First-principles data

Crystal & Space group & System & Theory & Remark & net spin magnetization integrated over the cell [Bohr magnetons] & Maximum local spin moment [Bohr magnetons] \\
\hline
WMoS₂Se₂ & P3m1, no. 156 & P_S defect (site 1 of 4), 1 of 12 replaced & PBE+D3(BJ) & doubtful & 0.209 & 0.041 \\
Ba₂SrPbO & P4/mmm, no. 123 & Zr_Sr defect, biaxial ε∥ = +3.6% on (001), 16.7% Zr & PBE & doubtful: the moment doesn't fit the electron count, so bands are partly filled on this k-mesh & 1.449 & 0.609 \\
RbSn₂AsBr₂ & P6̄m2, no. 187 & Se_Br defect, 1 of 8 replaced & PBE & doubtful: the moment doesn't fit the electron count, so bands are partly filled on this k-mesh & 0.745 & 0.145 \\
PdPt3S3Te & Pm & Fe substituting for Pt (next to 2 S and 2 Te), 8.33% Fe & PBEsol & doubtful: the moment doesn't fit the electron count, so bands are partly filled on this k-mesh & 3.188 & 2.363 \\
MgMn₄O₈ & R3̄m, no. 166 & Mg_Mn⁰ defect (site 2 of 2), 26-site supercell & PBEsol & - & 19 & 2.390 \\
boron nitride & P6̄m2, no. 187 & V_N⁰ defect (site 1 of 2), -3% biaxial strain in the (0001) plane, 36-atom supercell & rev-vdW-DF2 & - & 0.969 & 0.090 \\
SiGe₃C₄ & P4̄3m, no. 215 & Bi_Si defect, 1 of 4 replaced & LDA & doubtful: the moment doesn't fit the electron count, so bands are partly filled on this k-mesh & 0.777 & 0.143 \\
cubic strontium titanate & - & V_Ti⁰ defect, 35-site supercell & r2SCAN & - & 4 & 0.390 \\
Na3OBr & Pm-3m & S substituting for Br, 1 in 8 & PBE & - & 0.998 & 0.115 \\
InMnO₃ & P6₃/mmc, no. 194 & Sn_Mn defect, 25% Sn substitution & PBE & not the ground state & 11.9 & 3.598 \\
Hf₂TiVO₈ & P1, no. 1 & neutral vanadium antisite on the Hf site (site 2 of 2), 36-site supercell & r2SCAN & - & 4 & 0.801 \\
ScGe₂SbTe₅ & P3m1, no. 156 & Cl_Te defect (next to 6 Ge), 5% Cl substitution & HSE06 & doubtful & 0.494 & 0.037 \\
InGa₃As₄ & R3m, no. 160 & As_In⁰ defect, 32-site supercell & LDA & - & 0.001 & 0.000 \\
8H-ZnS & P63mc & N substituting for S (site 4 of 4), 12.5% N & r2SCAN & - & 0.978 & 0.577 \\
carbon & - & P_C defect in a sheet, 3.12% P substitution & PBE & - & 1 & 0.052 \\
Mg₂Sn₃O₈ & P6₃mc, no. 186 & V_Mg⁰ defect (4-fold site), 26-site supercell & PBE+D3 & - & 2 & 0.619 \\